First-principles data

Zr5O2 (space group C2/c), (510) surface | r2SCAN | specific surface energy 1.74 J/m^2
monoclinic As2Cs4Mg3S2 (space group P2) | HSE06+D3 | magnetization M 0.00 μ_B/atom
KSc2Ta2N5 (space group R-3m) | r2SCAN+rVV10 | E_f -1.61 eV/atom
orthorhombic Cl3GeTl (space group Pna21), carriers: holes | HSE06 with spin-orbit coupling where it matters, at 300 K | HSE06 hole DOS mass 0.60 mₑ
cubic CoFe7N2 (space group Fm-3m), (111) face | r2SCAN | specific surface energy 2.12 J/m^2
rhombohedral Al12Ga (space group R-3) | r2SCAN | E_f 0.01 eV/atom
MgCdZn2Be4Te8 (space group P1) | r2SCAN | energy above the convex hull of competing phases 27 meV/atom
tetragonal Ni15O16 (space group I4/mmm) | r2SCAN+U | E_f -1.18 eV/atom